crystal & case & theory & remark & result \\
\hline
gas-phase abstraction Ni(tmeda)Cl2 + H → Ni(CH3N(CH3)CH2CHN(CH3)CH3)Cl2 + H2 & tmeda: tetramethylethylenediamine & ωB97X-D3(BJ) & spin-contaminated & partial atomic charge (Hirshfeld) on Ni in product 1 0.19 e \\
gas-phase abstraction Ni(EtCp)2 + OH → Ni(cyclo[C(CHCH3)CHCHCHCH])(EtCp) + H2O & - & ωB97X-D3(BJ) & - & partial atomic charge (Hirshfeld) on Ni in product 1 0.18 e; length of the newly formed O–H bond in the second product 0.96 Å; O–H Mayer bond order in the second product (new bond) 1.00; Hirshfeld (stockholder) charge on the second product's O atom -0.33 e \\